1. Sn₂C₃ (space group R3m): LDA D(E) averaged from about 0.2 eV below to about 0.2 eV above E_F 0.161 states/eV per atom
2. WC-type VN (space group P6̄m2): revTPSS (remark: doubtful) D(E) averaged from about 0.2 eV below to about 0.2 eV above E_F 0.129 states/eV per atom
3. VWSe₄ (space group P6̄m2): PBEsol D(E) averaged from about 0.2 eV below to about 0.2 eV above E_F 0.233 states/eV per atom, spin polarization near E_F -29.40 %, maximum site-projected spin moment 1.096 μ_B
4. SbTe (space group Fm3̄m): LAK (remark: doubtful) D(E) averaged from about 0.2 eV below to about 0.2 eV above E_F 0.678 states/eV per atom, average Fermi velocity 13.04 10⁵ m/s